First-principles data

Task: estimate the transition-state theory on rev-vdW-DF2//r2SCAN+rVV10 result for bis(cyclopentadienyl)ruthenium adsorbed on amorphous TiO2 with 4.1 OH per nm² (1.46 nm² cell) (remark: not checked against measurements; one patch of a glass that a learned potential made).
Answer: Arrhenius activation energy of molecular desorption at 250 °C 0.81 eV, log10(k_des/s⁻¹) for molecular desorption at 150 °C 6.7, log10(k_des/s⁻¹) for molecular desorption at 250 °C 8.6, log10(k_des/s⁻¹) for molecular desorption at 350 °C 9.8 and log10(k_des/s⁻¹) for molecular desorption at 450 °C 10.7

Q: What does r2SCAN+rVV10 give for a 180° domain wall on the (010) plane of Pca2_1 HfO2 (with the tetragonal pattern reversed and the polar layers shifted by half a cell, at -3% biaxial strain across the polar axis) (remark: not checked against measurements)?
A: The cross-wall polarization change (O staying in its cation tetrahedron) is 126.9 μC cm⁻² and the excess thickness due to the domain wall is 6 pm.